amorphous InGaZnO₄ quenched at 3 K/ps, O atom (neighbours Ga at 1.90 Å (which has 4 O), In at 2.20 Å (7 O), In at 2.21 Å (6 O), In at 2.57 Å (6 O); 3.27 Å from the defect) at an O vacancy (charge 0; the missing O was bonded to 2 Ga and 1 Zn; nearest metals Ga at 1.4 Å, Zn at 1.4 Å, Ga at 2.1 Å, Zn at 3.5 Å and Zn at 3.6 Å)
functional: r2SCAN with half a core hole
remark: such values missed their lab check; a learned potential made the glass
O K-edge absorption onset shift relative to the same atom without the defect: -0.14 eV
O K-edge absorption centroid shift relative to the same atom without the defect: 0.02 eV